Simulation summary

DFT-r2SCAN run on Ge2 Pb2 S2 Se1 Te3 (space group Cm) (remark: doubtful: it includes the strain energy of another functional's geometry) finished: energy of mixing from Pb2Ge2Se3Te3 and Pb2Ge2S3Te3 in the Cm structure = -9.722 meV/atom